r2SCAN gives a (001)-oriented Ag2 Cl1 F2 surface in Fddd (9.5 Å thin film) a mean distance to the nearest neighbour of 2.245 Å, a distance between the film's outermost nuclei of 8.669 Å and a shortest distance between two atoms of 2.088 Å.
r2SCAN+SOC gives Ir4 Nb3 Zn1 in P4/mmm a density of states within about 0.4 eV of the Fermi level of 0.779 states/eV per atom.
HSEsol gives a (110)-oriented La1 Nb1 O4 surface in Cmc21 (7.6 Å thin film) an electron affinity of 1.79 eV.
HSE12s gives a (100)-oriented Pd7 Sc3 surface in C2/m (7.0 Å thin film) (remark: doubtful: it includes the strain energy of another functional's geometry) a surface energy of 1.48 J/m².
HSE06 gives wurtzite-stannite Cu2HgGeS4 a calculated widest gap near the Fermi level of 1.239 eV and a calculated gap between filled and empty levels of 1.239 eV. Experiment gives it a band gap of 1.6 eV (high-temperature orthorhombic).
HSE06 gives Au on the Cu site (site 1 of 2) in Cu6 In6 La1 in C2/m (1 in every 12 substituted) (remark: doubtful: it includes the strain energy of another functional's geometry) a substitution energy of -0.54 eV.
r2SCAN predicts that a (010)-cut slab of Pt2 Ti1 (roughly 8 Å in thickness, outermost Pt sites occupied by Ag) has a density of states within about 0.2 eV of the Fermi level of 0.677 states/eV per atom, a spin polarisation near the Fermi level of 17.20 % and a largest spin moment on one atom of 0.910 μB.
N12-SX gives Cd1 Cs1 Li1 Te2 in I-4m2 a calculated band gap of 2.37 eV.
SCAN+rVV10 predicts that Hg on the Zn site in Mg5 Zn1 in R32 (1 in every 8 substituted) (remark: doubtful: it includes the strain energy of another functional's geometry) has a substitution energy of -0.84 eV.
HSE06 gives N substituting for O (next to 4 Cd) in MgCd4O5 in I-4 (1 in 20) a calculated widest gap near the Fermi level of 1.156 eV, a calculated gap between filled and empty levels of 1.156 eV, a net spin moment of the cell of 1 μB and a largest spin moment on one atom of 0.515 μB.
HSEsol predicts that S on the Br site in antifluorite K2OsBr6 (x_S = 16.7%) (remark: doubtful: a missing or small moment may come from starting with too little spin, or none) has a net spin moment of the cell of 1 μB and a largest spin moment on one atom of 0.495 μB.
PBEsol gives a neutral missing Ga atom in Fe1 Ga2 Zr6 in P-62m (calculated in a cell of 27 atoms) a density of states within about 0.4 eV of the Fermi level of 1.112 states/eV per atom.
r2SCAN predicts that the (001) surface of RaPo in Fm-3m (14.6 Å film) has an electron affinity of 2.22 eV.
LDA gives an atomically thin sheet of 1T-CrTe2 in P-3m1 (layer count 2) a density of states within about 0.2 eV of the Fermi level of 0.679 states/eV per atom, a spin polarisation near the Fermi level of 54.63 % and a largest spin moment on one atom of 2.446 μB.
HSE06 predicts that a neutral Ge interstitial in C1 Ge2 in I41/amd (calculated in a cell of 30 atoms) has a density of states within about 0.4 eV of the Fermi level of 0.077 states/eV per atom.
SOGGA predicts that La6 Rh1 Sn2 in P-62m (remark: doubtful: it includes the strain energy of another functional's geometry) has an energy of formation of -0.57 eV per atom.